First-principles data

adsorbed SOCl2 on bare W(110), coverage 0.88 per nm², reacted: split into S (on W), O (on W) and 2 × Cl (on W), 1 S-O and 2 S-Cl bonds opened | r²SCAN+rVV10 | shortest bond from adsorbate S to surface W 2.39 Å | shortest bond from adsorbate Cl to surface W 2.48 Å | shortest bond from adsorbate O to surface W 2.02 Å